DFT results

| Compound | Symmetry | System | Method | Remark | Result | measured |
|---|---|---|---|---|---|---|
| alpha-PbO2-type germania | - | Bi_{Ge} center, 1/8 substitution | HSE06 | doubtful: a missing or small moment may come from starting with too little spin, or none | theoretical largest eigenvalue gap in the neighborhood of the Fermi level 1.675 eV; theoretical gap between the highest occupied and lowest unoccupied levels 0.000 eV; total spin moment per cell 0.000 μB; maximum site-projected spin moment 0.000 μB | undoped GeO2 (rutile, P42/mnm): band gap 4.68 eV |
| BaHf3O9Sr2 | P4/mmm | neutral Sr_{i} center, 30 atoms per supercell, pure elements as reference | OFR2 | doubtful: it includes the strain energy of another functional's geometry | defect formation energy 6.92 eV | - |
| C4Hf5N2Zr | P3m1 | P_{C} center (site 1 of 4), 1/16 substitution | vdW-DF2 | doubtful: it includes the strain energy of another functional's geometry | substitution energy 1.98 eV | - |
| AlMgZr(10-10) surface | P-62m | 13.6 Å slab | r2SCAN | - | surface energy per unit area 1.60 J/m^2 | - |
| Ag2SnY2(100) surface | P4/mbm | 3.8 Å slab | HSE06 | - | D(E) averaged from about 0.2 eV below to about 0.2 eV above EF 0.560 states/eV per atom | - |
| AlAsSe3 | C2/m | neutral V_{Se} center (next to 3 Al), 30 atoms per supercell, pure elements as reference | LDA | doubtful: it includes the strain energy of another functional's geometry | defect formation energy 1.76 eV | - |
| ilmenite-type sodium manganese trichloride | - | neutral V_{Na} center, 30 atoms per supercell, pure elements as reference | r2SCAN+rVV10 | - | defect formation energy 4.00 eV | - |
| BeSe4Zn3 | P-43m | Cl_{Se} center, 1/16 substitution | HSE06 | doubtful: the moment doesn't fit the electron count, so bands are partly filled on this k-mesh | theoretical largest eigenvalue gap in the neighborhood of the Fermi level 2.126 eV; theoretical gap between the highest occupied and lowest unoccupied levels 0.000 eV; total spin moment per cell 0.750 μB; maximum site-projected spin moment 0.049 μB | - |
| Sc4Rh2CoPd | R-3m | - | r2SCAN+rVV10 | doubtful: a missing or small moment may come from starting with too little spin, or none | D(E) averaged from about 0.4 eV below to about 0.4 eV above EF 0.553 states/eV per atom | - |
| cotunnite lead(II) chloride(001) surface | - | 19.9 Å slab | TASK | - | IP 7.60 eV | - |
| CuNi3Ti2 | P-3m1 | neutral Ni_{Ti} center, 36 atoms per supercell, pure elements as reference | HSE06 | doubtful: it includes the strain energy of another functional's geometry | defect formation energy 0.24 eV | - |
| N6ScZr5 | C2/m | - | LDA | - | D(E) averaged from about 0.4 eV below to about 0.4 eV above EF 0.286 states/eV per atom | - |
| O6Rh2Sr | P-31m | neutral Sr_{i} center, supercell of 27 atoms | HISS | - | total spin moment per cell 10 μB; maximum site-projected spin moment 0.998 μB | - |
| Ti4As3 | I-43d | V substituting for Ti, 1 in 16 | SOGGA11 | - | D(E) averaged from about 0.4 eV below to about 0.4 eV above EF 0.900 states/eV per atom | - |
| In3AlAsSb3 | P3m1 | neutral In-on-Sb antisite (site 3 of 3), 32-atom cell | LDA | - | D(E) averaged from about 0.4 eV below to about 0.4 eV above EF 0.173 states/eV per atom | - |
| InAlAsSb | Pmn21 | (110) surface, 3.7 Å film | SCAN+rVV10 | doubtful: it includes the strain energy of another functional's geometry | surface energy per unit area 0.53 J/m^2 | - |
| Al4CuPdY2 | Amm2 | Au_{Cu} center, 1/4 substitution | TM | - | D(E) averaged from about 0.4 eV below to about 0.4 eV above EF 0.337 states/eV per atom | - |
| GeRu2SiY | - | (100) film, around 8 angstroms thick, outermost ruthenium swapped out for cobalt | SOGGA | - | D(E) averaged from about 0.2 eV below to about 0.2 eV above EF 0.726 states/eV per atom; near-EF spin polarization -15.24 %; maximum site-projected spin moment 0.819 μB | - |
| chalcopyrite copper aluminum sulfide | I-42d | P_{Al} center, 1/8 substitution | PBEsol | - | substitution energy 3.78 eV | - |
| ScRu6P4 | P-6m2 | neutral P vacancy (9-fold site), 33-atom cell | r2SCAN | - | mean radial shift ⟨Δr⟩ of the defect's first neighbours (negative if inward) -0.099 Å; maximum host-atom displacement 0.320 Å | - |
| W2NiP3 | C2/m | - | r2SCAN | - | D(E) averaged from about 0.4 eV below to about 0.4 eV above EF 0.417 states/eV per atom | - |
| Ba2MgB2O6 | R-3m | Se substituting for O, 1 in 24 | HISS | doubtful: the cell isn't fully relaxed | theoretical largest eigenvalue gap in the neighborhood of the Fermi level 5.861 eV; theoretical gap between the highest occupied and lowest unoccupied levels 5.861 eV | - |
| BCs3P2(110) surface | C2/c | 19.8 Å slab | HSE06 | - | theoretical bandgap 1.76 eV | - |
| Fe4RhZr5(110) surface | P4/mmm | 4.5 Å slab | r2SCAN | - | electron work function 3.72 eV | - |
| Al2As3In | P1 | C_{As} center (site 6 of 6), 1/12 substitution | r2SCAN | - | unit-cell parameter a 4.040 Å; cell parameter along the b axis 6.997 Å; cell length c 10.77 Å; doped-site bond distance d_avg, averaged over the 4 nearest neighbours 2.158 Å; lattice volume change on a per-atom basis -4.587 % | - |
| N2Zr3(100) surface | Immm | 9.8 Å slab | HISS | - | electron work function 3.00 eV | - |
| Ag5MgPd6(010) surface | Cmmm | 18.0 Å slab | r2SCAN+D3(BJ)-ATM | - | electron work function 4.72 eV | - |
| α-PbO2-type SnO2 | Pbcn | (110) surface, 7.3 Å film | r2SCAN | - | IP 7.60 eV | SnO2 (P42/mnm): ionisation energy 8.6 eV |
| PtSe8Sn2V | P2/m | - | HSE06+D3(BJ) | - | maximum site-projected spin moment 1.872 μB | - |
| SFRO (Sr2FeReO6) | I4/m | - | r2SCAN | doubtful | theoretical bandgap 0.00 eV | - |
| V3Cr3Pd2 | R32 | - | PBEsol | - | D(E) averaged from about 0.4 eV below to about 0.4 eV above EF 1.279 states/eV per atom; near-EF spin polarization -7.45 %; shear modulus (VRH average) 86.64 GPa; modulus of elasticity (Hill average) 205.1 GPa; highest phonon frequency at q = 0 for the cell used in the calculation 269.1 cm-1; maximum site-projected spin moment 1.005 μB | - |
| HgSSe2Zn2 | I-4m2 | - | AM05 | without LO-TO splitting | top zone-centre optical mode 290 cm-1 | - |